{"compound": "PbCdSe2", "space_group": "P3m1, no. 156", "method": "LDA", "ρ_calc [g/cm^3]": 6.245, "mean nearest-neighbour distance [Å]": 2.676, "unit-cell edge length a [Å]": 4.271, "length of lattice vector c [Å]": 8.036, "first-shell ⟨d⟩ at the Se site [Å]": 2.712}
{"compound": "copper(II) sulfide", "space_group": "Fm-3m, no. 225", "measured": "CuS (hexagonal, P63/mmc): density 4.6 g/cm³ (298 K)", "method": "PBEsol", "ρ_calc [g/cm^3]": 5.714, "mean nearest-neighbour distance [Å]": 2.404, "unit-cell edge length a [Å]": 4.808, "average nearest-neighbor distance at the 6-coordinate S site [Å]": 2.404}
{"compound": "ordered In0.5Al0.5Bi", "space_group": "F-43m, no. 216", "method": "PBEsol", "ρ_calc [g/cm^3]": 6.662, "mean nearest-neighbour distance [Å]": 2.798, "unit-cell edge length a [Å]": 13.07, "average nearest-neighbor distance at the 4-coordinate Bi site [Å]": 2.831}
{"compound": "CuSc2Al3O8", "space_group": "P1", "method": "PBE", "ρ_calc [g/cm^3]": 3.938, "mean nearest-neighbour distance [Å]": 1.871, "unit-cell edge length a [Å]": 3.220, "unit-cell parameter b [Å]": 5.666, "length of lattice vector c [Å]": 8.536, "average nearest-neighbor distance at the 6-coordinate Sc site [Å]": 2.142}
{"compound": "indium arsenide", "system": "(001) biaxial strain, ε = +1%", "measured": "unstrained InAs (F-43m): density 5.7 g/cm³", "method": "PBE", "ρ_calc [g/cm^3]": 5.310, "mean nearest-neighbour distance [Å]": 2.681, "min. In–1NN distance [Å]": 2.681, "maximum first-shell bond length around indium [Å]": 2.681, "strain perpendicular to the (001) plane [%]": -1.105}
{"compound": "LiAgBrI", "space_group": "R3m, no. 160", "method": "PBE", "ρ_calc [g/cm^3]": 5.077, "mean nearest-neighbour distance [Å]": 2.855, "unit-cell edge length a [Å]": 4.228, "length of lattice vector c [Å]": 20.38, "average nearest-neighbor distance at the 6-coordinate Li site [Å]": 2.949}
{"compound": "Rb4IrAuC4", "space_group": "P-3m1, no. 164", "method": "PBE", "ρ_calc [g/cm^3]": 4.675, "mean nearest-neighbour distance [Å]": 2.201, "unit-cell edge length a [Å]": 5.524, "length of lattice vector c [Å]": 10.47, "average nearest-neighbor distance at the 2-coordinate Ir site [Å]": 1.963}
{"compound": "MgSnO2", "space_group": "Pmn21, no. 31", "method": "PBEsol", "ρ_calc [g/cm^3]": 4.975, "mean nearest-neighbour distance [Å]": 2.039, "unit-cell edge length a [Å]": 3.339, "unit-cell parameter b [Å]": 6.442, "length of lattice vector c [Å]": 5.430, "average nearest-neighbor distance at the 4-coordinate Sn site [Å]": 2.337}